Computed values

1. MgBa$_4$Se$_5$ in R-3m, #166: mBEEF calculated band gap 2.55 eV
2. Na2InNbO4 in I-42m: HSE (remark: doubtful: it relaxed to a cell whose proportions differ from the given one's by over 8%) calculated band gap 3.54 eV
3. ZrVCN in R3m, #160: HSE calculated band gap 0.00 eV
4. Li$_2$PtH$_6$ (lithium hexahydridoplatinate(IV)) in Fm-3m, #225, biaxially strained by +3.6% in the (001) plane, cell otherwise fixed: TPSSh calculated band gap 3.92 eV